compound	symmetry	method	root-mean-square displacement of O along one axis at 298 K by HSE06 [Å]	mean frequency of O's phonons by HSE06 [cm⁻¹]
moganite (SiO2)	C2/c	harmonic phonons in HSE06 (as a correction to r2SCAN's)	0.116	543
SnV2O6	No. 162	harmonic phonons in HSE06 (with PBEsol+U's Born charges)	0.067	475
ZnV3O7	Pnma	harmonic phonons in HSE06 (with PBEsol+U's Born charges)	0.095	459
Sc2TiO5	No. 36	harmonic phonons in HSE06 (as a correction to r2SCAN's)	0.078	441